Computed values

* Mo in Im-3m, ordered alloy with Fe substituting for 1 of 16 Mo atoms, charge-neutral Mo15Fe cell with Pm-3m symmetry, uniaxial tensile loading along [100], all other stress components relaxed to zero: DFT (r2SCAN) total magnetic moment of the 16-atom cell at a tensile strain of 0% 2.51 Bohr magnetons, total magnetic moment of the 16-atom cell at a tensile strain of 1% 2.53 Bohr magnetons, total magnetic moment of the 16-atom cell at a tensile strain of 2.5% 2.59 Bohr magnetons, total magnetic moment of the 16-atom cell at a tensile strain of 5% 2.77 Bohr magnetons, total magnetic moment of the 16-atom cell at a tensile strain of 7.5% 2.92 Bohr magnetons, total magnetic moment of the 16-atom cell at a tensile strain of 10% 3.03 Bohr magnetons
* diamond cubic Si in Fd-3m, S on Si's site next to interstitial Ni, charge +2, atom: Ni with 1 S at 2.16 Å and 5 Si at 2.26 to 2.57 Å, part of the defect: PBEsol ΔSCF on r2SCAN geometries (remark: such values missed their lab check, which had only other elements; one k-point can split like atoms by about 0.3 eV; less sure, as charge may have moved towards the hole) Ni 2p core-level shift with respect to the nickel interstitial in the 0 charge state 0.92 eV
* yttrium impurity at the (10-12)[1-210] symmetric tilt boundary in hexagonal close-packed ruthenium, solute swapped for a Ru atom 2.9 Å from the plane of the boundary, one per 0.69 nm² of boundary area: DFT (r2SCAN) (remark: this method missed its lab check) segregation energy from substitutional solution in bulk ruthenium (negative when the solute is bound) -0.27 eV
* the aqueous reaction Si(OH)(CH3)(OSiH3)2 + S(O)2(OH)(OOH) → Si(OH)(OCH3)(OSiH3)2 + H2SO4, undissociated molecules at 1 mol/L in pure water, no explicit solvent: ωB97M-V/SMD//B3LYP-D4 (remark: checked against only a few measurements) ΔrG(25 °C) -344.4 kJ/mol, electronic reaction energy ΔE -354.2 kJ/mol